Simulation summary

Sc<sub>2</sub>TeSe (11-20) [P-6m2], film 3.9 angstroms in thickness | v2-sregTM | calculated band gap: 0.00 eV
Pb<sub>5</sub>S<sub>3</sub>Se<sub>2</sub> (110) [I4/mmm], film 12.0 angstroms in thickness | PBEsol | calculated band gap: 0.97 eV
Zr4CrZn3 [P4/mmm], (110) surface, 9.3 Å film | HSE06 | calculated band gap: 0.00 eV
Zr<sub>2</sub>TeSe [Pmc2<sub>1</sub>] | mBEEF | calculated band gap: 0.00 eV